Q: What does DFT (PBEsol) give for CdHgSeTe (R3m)?
A: The bulk modulus is 45 GPa.

Task: estimate the CHGNet 0.3.0 (machine-learned potential) result for VTa₂NbO₈ (Cmm2).
Answer: bulk modulus 166 GPa

Task: estimate the DFT (PBEsol) result for HfSn₂GeO₈ (P2/m).
Answer: bulk modulus 209 GPa

Task: estimate the MACE-MPA-0 (machine-learned potential) result for InAlGa₂O₆ (R3).
Answer: bulk modulus 186 GPa

Q: What does DFT (PBE) give for Cd₂InGa₃O₈ (R3̄m)?
A: The bulk modulus is 145 GPa.

Q: What does DFT (PBE) give for In₄AsSbP₂ (Amm2)?
A: The bulk modulus is 49 GPa.

Task: estimate the MACE-MPA-0 (machine-learned potential) result for spinel CdIn₂O₄.
Answer: bulk modulus 125 GPa

Task: estimate the PET-OMat-S (machine-learned potential) result for Ta2Nb3Mo (P-3m1).
Answer: bulk modulus 186 GPa

Task: estimate the DFT (PBE) result for GaAl₅As₅P (Pmm2).
Answer: bulk modulus 69 GPa

Task: estimate the PET-OMat-S (machine-learned potential) result for TaIrCo₂ (P4/mmm).
Answer: bulk modulus 257 GPa

Q: What does DFT (PBE) give for Sc₂AlGaN₄ (Cm)?
A: The bulk modulus is 198 GPa.

Task: estimate the DFT (PBE) result for In3Sb2P (I-4m2).
Answer: bulk modulus 42 GPa